Calculated properties

Q: What does DFT-LDA give for dichromium boride (Cr$_2$B) (I4/mcm, no. 140)?
A: The density of states within about 0.4 eV of the Fermi level is 0.834 states/eV per atom.

Q: What does DFT (PBEsol) give for Al$_3$Co$_2$Cu(110) (P4/mmm, no. 123) (4.0 Å film)?
A: The net magnetic moment is 0.22 μB per atom.

Task: estimate the DFT (PBEsol) result for BaMnP$_2$Se$_8$(10-10) (P-3, no. 147) (10.5 Å film).
Answer: largest spin moment on one atom 2.716 μB

Q: What does r2SCAN+D4 give for Lu$_2$OS$_3$ (Cm, no. 8) (remark: doubtful)?
A: The mean electron effective mass is 0.76 electron masses.

Q: What does HSE06 hybrid DFT give for a magnesium substitutional on silver (Mg$_{Ag}$) in AgAuGa$_2$Se$_4$ (I-4, no. 82) (1 in 5) (remark: doubtful: it includes the strain energy of another functional's geometry)?
A: The substitution energy is -0.79 eV.

Q: What does r2SCAN+rVV10 give for a neutral gallium antisite on the chromium site (Ga$_{Cr}$) in CrGaMgS$_4$ (Imma, no. 74) (28-atom cell)?
A: The calculated widest gap near the Fermi level is 1.253 eV and the calculated gap between filled and empty levels is 1.253 eV.

Q: What does DFT (PBEsol) give for ordered In$_{0.25}$Al$_{0.75}$P$_{0.75}$Sb$_{0.25}$(11-20) (R3m, no. 160) (10.1 Å film)?
A: The surface energy is 0.70 J/m².

Task: estimate the r2SCAN meta-GGA result for a neutral magnesium antisite on the gallium site (Mg$_{Ga}$) in GaMgPd (I4mm, no. 107) (27-atom cell, from the pure elements).
Answer: formation energy 0.22 eV

Task: estimate the r2SCAN meta-GGA result for Hf3Nb3Pd4Al6 (Amm2).
Answer: density of states within about 0.4 eV of the Fermi level 0.536 states/eV per atom and energy of mixing from Hf3Pd2Al3 and Nb3Pd2Al3 in the P-62m structure 16.30 meV/atom

Q: What does SCAN+rVV10 give for AlO$_4$Os (P2$_1$/c, no. 14)?
A: The net magnetic moment is 0.16 μB per atom.

Task: estimate the HSE06 hybrid DFT result for the (001) surface of KGaSe2 (C2/c) (5.4 Å film).
Answer: calculated smallest direct gap 3.510 eV

Task: estimate the r2SCAN+D3(BJ)-ATM result for ordered Ga$_{0.5}$Al$_{0.5}$P(001) (P2/m, no. 10) (19.4 Å film).
Answer: surface energy 0.51 J/m²

Task: estimate the r2SCAN+D3(BJ)-ATM result for a neutral Cu interstitial in K2CdSn (Cmcm) (32-atom cell).
Answer: calculated gap between filled and empty levels 0.000 eV

Task: estimate the DFT (PBEsol) result for B$_2$C$_2$Sr (I4/mcm, no. 140).
Answer: mean electron effective mass 0.84 electron masses

Task: estimate the TM result for TiWCoPt (Pmmm).
Answer: density of states within about 0.4 eV of the Fermi level 0.871 states/eV per atom

Q: What does r2SCAN meta-GGA give for a neutral phosphorus-site vacancy (V$_{P}$) in BP$_2$Ti$_6$ (P-62m, no. 189) (27-atom cell)?
A: The density of states within about 0.4 eV of the Fermi level is 0.591 states/eV per atom.